Calculated properties

SCAN+rVV10 gives a S-for-O substitution (site 2 of 3) in BaSiO3 (P212121) (1 in every 24 substituted) (remark: doubtful: it includes the strain energy of another functional's geometry) a substitution energy of 3.1 eV.

r²SCAN+rVV10 gives a Mn-for-Ta substitution in TaIrSi (Pnma) (1 in every 8 substituted) a substitution energy of 1.1 eV.

DFT-r2SCAN predicts that an Al-for-Ge substitution (site 2 of 2) in Ge2Bi2Te5 (R3m) (1 in every 8 substituted) (remark: doubtful: it includes the strain energy of another functional's geometry) has a substitution energy of -0.2 eV.

DFT-PBEsol predicts that As substituting for Sb (site 3 of 3) in In3Ga2Sb5 (F222) (1 in 15) has a substitution energy of -0.2 eV.

PET-OMAD-S+D3(BJ) (machine-learned potential) gives a Zn-for-Ga substitution in In2Ga2AlSb5 (I-4m2) (1 in every 6 substituted) a substitution energy of 0.5 eV.

DFT-HSE06 predicts that Hf substituting for Ti in ZrTiGe (I4/mmm) (1 in 10) has a substitution energy of 0.4 eV.

PET-OMat-S (machine-learned potential) gives a Mo-for-Mn substitution in MnFePtNi5 (Pmmm) (1 in every 4 substituted) a substitution energy of 0.4 eV.

vdW-DF2 predicts that Fe at a substitutional site in Pt (1 in every 27 substituted) (remark: doubtful) has a substitution energy of -0.8 eV.

DFT-HSE06 predicts that a Zn-for-Al substitution (3-fold site) in PdAl3 (P21/m) (1 in every 36 substituted) has a substitution energy of -0.1 eV.

r²SCAN+D3(BJ) predicts that a vanadium-for-Ge substitution in rutile GeO2 (P42/mnm) (1 in every 8 substituted) has a substitution energy of -2.2 eV.

optPBE-vdW gives an Ag-for-Po substitution in PoSe3 (Im-3m) (1 in every 16 substituted) (remark: doubtful: the k-mesh, or the interpolation on it, may be too coarse) a substitution energy of -0.8 eV.

DFT-HSE06 gives a Ni-for-Cu substitution (site 2 of 3) in eta2-AlCu (C2/m) (1 in every 15 substituted) a substitution energy of -1.0 eV.

DFT (LDA) gives a Ni-for-Mg substitution in Mg2Sc6O (Fm-3m) (1 in every 8 substituted) (remark: doubtful: it includes the strain energy of another functional's geometry) a substitution energy of 0.3 eV.

MS1 predicts that a Sc-for-Hf substitution in HfPtGa (P-62c) (1 in every 12 substituted) (remark: doubtful: it includes the strain energy of another functional's geometry) has a substitution energy of -0.3 eV.

optPBE-vdW gives a Hg-for-Zn substitution in BaZnP2O7 (P-1) (1 in every 4 substituted) (remark: doubtful: it includes the strain energy of another functional's geometry) a substitution energy of 2.9 eV.

DFT-PBEsol gives a N-for-O substitution (site 3 of 3) in KFeTi2O6 (C2/c) (1 in every 24 substituted) (remark: not the ground state) a substitution energy of 4.1 eV.

optB88-vdW predicts that a Rh-for-Co substitution in Zr3Co2PtAl3 (P-62m) (1 in every 6 substituted) (remark: doubtful: it includes the strain energy of another functional's geometry) has a substitution energy of -0.8 eV.

DFT-PBEsol gives a F-for-S substitution in B1 ScS (1 in every 16 substituted) (remark: doubtful) a substitution energy of -0.4 eV.

DFT (LDA) predicts that a Sn-for-Ga substitution (6-fold site) in Y3Cu2Ga9 (C2/m) (1 in every 18 substituted) (remark: doubtful: it includes the strain energy of another functional's geometry) has a substitution energy of 0.5 eV.

DFT-PBEsol predicts that an In-for-Al substitution in Rh2PtAl (I-4m2) (1 in every 8 substituted) has a substitution energy of 1.3 eV.

DFT-HSE06 predicts that an Au-for-Al substitution (site 1 of 2) in Al4Zr2C5 (R-3m) (1 in every 12 substituted) (remark: doubtful: it includes the strain energy of another functional's geometry) has a substitution energy of 6.0 eV.

DFT-PBEsol gives Ag substituting for Ga in D03 Fe3Ga (Fm-3m) (1 in 8) a substitution energy of 2.4 eV.

r²SCAN+rVV10 gives a Re-for-Al substitution in Cr2AlC MAX phase (P63/mmc) (1 in every 8 substituted) (remark: doubtful: the cells may be in different spin or electronic states, so their differences needn't come from the stated change) a substitution energy of 0.1 eV.

DFT-HSE06 predicts that a Sr-for-Ba substitution (site 1 of 2) in Ba4La3YTe8 (R-3m) (1 in every 8 substituted) has a substitution energy of 0.4 eV.